Simulation summary

Calculations on CaPtBe2 (R-3m) with DFT-r2SCAN yield a bulk modulus of 93 GPa.
Calculations on TiFeGe (#62) with DFT-r2SCAN yield a bulk modulus of 142 GPa.
Calculations on Hg₃CdTe₄ (#38) with r2SCAN+rVV10 yield a mean atomic volume of 36.6 Å³ per atom.
With r2SCAN+rVV10, we obtain for KCrSe₂ (#166) a computed minimum direct energy gap of 1.59 eV.